Computed values

HfO₂:Sc (Pca2₁, 6.25% cation-site substitution, 1.56% of O sites vacant for charge balance), in-plane cell vectors of the polar phase's (001) plane scaled by -2% biaxial strain, own orientation of lowest energy, one special quasi-random Hf₃₀Sc₂O₆₃ cell by DFT (LDA) (remark: not checked against measurements) => shortest edge of the pseudocubic cell 4.877 Å, middle edge of the pseudocubic cell 5.071 Å, longest edge of the pseudocubic cell 5.197 Å
tetragonal (P42/nmc) Hf0.5Zr0.5O2 with Gd on 12.5% of the cation sites and F on 6.25% of the anion sites, stress-free, one quasi-random Hf14Zr14Gd4O60F4 cell by r²SCAN+rVV10 (remark: not checked against measurements) => shortest edge of the pseudocubic cell 5.119 Å, middle edge of the pseudocubic cell 5.134 Å, longest edge of the pseudocubic cell 5.204 Å
HfO₂ (Pca2₁) doped with Sn at 6.25% of the cation sublattice, in-plane cell vectors of the polar phase's (001) plane scaled by 0% biaxial strain, own orientation of lowest energy, one special quasi-random Hf₃₀Sn₂O₆₄ cell by r²SCAN+rVV10 (remark: not checked against measurements) => shortest edge of the pseudocubic cell 5.015 Å, middle edge of the pseudocubic cell 5.046 Å, longest edge of the pseudocubic cell 5.235 Å
Pca2₁ ZrO₂, in-plane lattice fixed to the polar phase's (011) plane at -3% biaxial strain, most stable orientation of this phase by DFT (LDA) (remark: not checked against measurements) => shortest edge of the pseudocubic cell 5.024 Å, middle edge of the pseudocubic cell 5.034 Å, longest edge of the pseudocubic cell 5.057 Å
orthorhombic antipolar Hf₀.₅Zr₀.₅O₂ (space group No. 61, Pbca) containing aluminum on 12.5% of its cation sites and charge-balancing oxygen vacancies on 3.12% of its O sites, in-plane cell vectors of the polar phase's (111) plane scaled by -2% biaxial strain, own orientation of lowest energy, one special quasi-random Hf₁₄Zr₁₄Al₄O₆₂ cell by DFT-PBEsol (remark: not checked against measurements) => shortest edge of the pseudocubic cell 4.948 Å, middle edge of the pseudocubic cell 5.000 Å, longest edge of the pseudocubic cell 5.168 Å
oxygen-deficient Hf₀.₅Zr₀.₅O₂ in the antipolar Pbca phase, with 1.56% of oxygen sites empty and no charge compensation, in-plane cell vectors of the polar phase's (111) plane scaled by -2% biaxial strain, own orientation of lowest energy, one special quasi-random Hf₁₆Zr₁₆O₆₃ cell by r²SCAN+rVV10 (remark: not checked against measurements) => shortest edge of the pseudocubic cell 4.983 Å, middle edge of the pseudocubic cell 5.020 Å, longest edge of the pseudocubic cell 5.201 Å
orthorhombic antipolar ZrO₂ (space group No. 61, Pbca) containing lutetium on 6.25% of its cation sites and charge-balancing oxygen vacancies on 1.56% of its O sites, in-plane cell vectors of the polar phase's (111) plane scaled by +2% biaxial strain, own orientation of lowest energy, one special quasi-random Zr₃₀Lu₂O₆₃ cell by DFT (LDA) (remark: not checked against measurements) => shortest edge of the pseudocubic cell 5.046 Å, middle edge of the pseudocubic cell 5.095 Å, longest edge of the pseudocubic cell 5.248 Å
HfO₂:Ca,Ta (3.12 and 6.25 cat%, respectively) in the monoclinic P21/c phase, no applied stress, one SQS realization with cell contents Hf₂₉Ta₂CaO₆₄ by r²SCAN+rVV10 (remark: not checked against measurements) => shortest edge of the pseudocubic cell 5.089 Å, middle edge of the pseudocubic cell 5.185 Å, longest edge of the pseudocubic cell 5.257 Å
non-polar orthorhombic (Pbcn) HfO2 with Mg on 6.25% of the cation sites and Nb on 12.5% of the cation sites, stress-free, one quasi-random Hf26Nb4Mg2O64 cell by DFT-PBEsol (remark: not checked against measurements) => shortest edge of the pseudocubic cell 4.891 Å, middle edge of the pseudocubic cell 5.164 Å, longest edge of the pseudocubic cell 5.670 Å
tetragonal (P42/nmc) ZrO2 with Sc on 12.5% of the cation sites and Mo on 6.25% of the cation sites, stress-free, one quasi-random Zr26Sc4Mo2O64 cell by r²SCAN+rVV10 (remark: not checked against measurements) => shortest edge of the pseudocubic cell 5.071 Å, middle edge of the pseudocubic cell 5.089 Å, longest edge of the pseudocubic cell 5.184 Å
ZrO₂:Mg,Nb (6.25 and 12.5 cat%, respectively) in the monoclinic P21/c phase, no applied stress, one SQS realization with cell contents Zr₂₆Nb₄Mg₂O₆₄ by DFT (LDA) (remark: not checked against measurements) => shortest edge of the pseudocubic cell 5.051 Å, middle edge of the pseudocubic cell 5.153 Å, longest edge of the pseudocubic cell 5.214 Å
antipolar orthorhombic (Pbca) ZrO2 with In on 6.25% of the cation sites and compensating vacancies on 1.56% of the O sites, clamped to the polar phase's (001) plane at 0% biaxial strain, in its own lowest orientation, one quasi-random Zr30In2O63 cell by DFT (LDA) (remark: not checked against measurements) => shortest edge of the pseudocubic cell 5.003 Å, middle edge of the pseudocubic cell 5.025 Å, longest edge of the pseudocubic cell 5.212 Å
orthorhombic antipolar HfO₂ (space group No. 61, Pbca) containing neodymium on 6.25% of its cation sites and charge-balancing oxygen vacancies on 1.56% of its O sites, in-plane cell vectors of the polar phase's (001) plane scaled by -2% biaxial strain, own orientation of lowest energy, one special quasi-random Hf₃₀Nd₂O₆₃ cell by DFT-PBEsol (remark: not checked against measurements) => shortest edge of the pseudocubic cell 4.940 Å, middle edge of the pseudocubic cell 5.149 Å, longest edge of the pseudocubic cell 5.252 Å